N vacancy near the interface of pseudomorphic Al0.25Ga0.75N on GaN(0001), 4.1 Å into the Al0.25Ga0.75N from interface 2, the N face, (000-1), of GaN against Al0.25Ga0.75N, at a site bonded to 1 Al + 3 Ga
functional: TASK
remark: one site in one model; the same calculation in HSE06 missed its lab check
+1/0 trap level above the GaN valence band edge: 2.69 eV
0/-1 trap level above the GaN valence band edge: 2.86 eV

V_N near the Al2O3/GaN(0001) interface, 1.5 Å into the GaN from interface 1, the Ga face, (0001), of GaN against Al2O3, at a site bonded to 4 Ga
functional: HISS
remark: one site in one model; one charge is only metastable; not converged with the cell's size; the same calculation in HSE06 missed its lab check
-1/-2 trap level above the GaN valence band edge: 4.79 eV
-1/-3 trap level above the GaN valence band edge: 4.60 eV
-2/-3 trap level above the GaN valence band edge: 4.42 eV

O vacancy near the SiO2/polar-GaN interfaces, 0.7 Å into the amorphous SiO2 from interface 1, the Ga face, (0001), of GaN against SiO2
functional: HISS
remark: one site in one model; a metastable level in HSE06; the same calculation in HSE06 missed its lab check
+2/+1 trap level above the GaN valence band edge: 2.51 eV
+1/0 trap level above the GaN valence band edge: 1.96 eV

N vacancy near the Si3N4/polar-GaN interfaces, 3.9 Å into the GaN from interface 1, the Ga face, (0001), of GaN against Si3N4, at a site bonded to 4 Ga
functional: TASK
remark: one site in one model; the same calculation in HSE06 missed its lab check
+1/0 trap level above the GaN valence band edge: 2.37 eV
0/-1 trap level above the GaN valence band edge: 2.68 eV